Calculated properties

formula	symmetry	system	functional	remark	result
In3 La3 Rh2(10-10) surface	P-62m	6.6-Å-thick slab	HSE06 hybrid DFT	doubtful	D(E) averaged from about 0.2 eV below to about 0.2 eV above EF 0.664 states/eV per atom
Rh3Bi2S2	I213	neutral Bi interstitial, 28-atom cell	r2SCAN meta-GGA	-	D(E) averaged from about 0.4 eV below to about 0.4 eV above EF 0.469 states/eV per atom
Mo3 Nb1 S8	-	neutral Mo vacancy (site 2 of 3) in a sheet, 36-atom supercell, elemental reference states	GGA-PBEsol	-	E_form 7.31 eV
CaP3	C2/m	-	GGA-PBEsol	-	formation energy per atom -0.69 eV per atom
SrAgBiSe3	P21/m	(010) surface, 8.4 Å film	r2SCAN meta-GGA	-	calculated electronic band gap 1.58 eV
Mg6NiO8	Fm-3m	-	GGA-PBEsol	-	Voigt–Reuss–Hill shear modulus 107.4 GPa; Hill-averaged Young's modulus 259.0 GPa; second-order elastic constant C11 280.8 GPa; second-order elastic constant C12 79.84 GPa; second-order elastic constant C44 112.2 GPa; Poisson's ratio νH in the Hill approximation 0.206
Ni4 P2 Ta1(001) surface	P42/mnm	7.0-Å-thick slab	r2SCAN meta-GGA	-	mean nearest-neighbor separation 2.247 Å; height difference between the highest and lowest nuclei in the film 5.479 Å; smallest interatomic separation 2.169 Å
Cu4 Rb1 Se3	P4/mmm	Au substituting for Cu, on 1 of 16 sublattice sites	GGA-PBEsol	-	substitutional energy 0.59 eV
Al1 As1 Ga6 Sb6	R3m	neutral As interstitial, 42-atom supercell, elemental reference states	GAM	doubtful: it includes the strain energy of another functional's geometry	E_form 2.80 eV
Ir3 La1 Ni2	P6/mmm	neutral La vacancy, supercell size: 36 atoms	GGA-PBEsol	-	D(E) averaged from about 0.4 eV below to about 0.4 eV above EF 1.046 states/eV per atom
Al2 C1 In1	P63/mmc	Ga substituting for In, on 1 of 8 sublattice sites	r²SCAN+rVV10+SOC	-	D(E) averaged from about 0.4 eV below to about 0.4 eV above EF 0.159 states/eV per atom
Au1 Ca4 Ir4 Ru3	P2/m	-	r2SCAN meta-GGA	-	incompressibility 157 GPa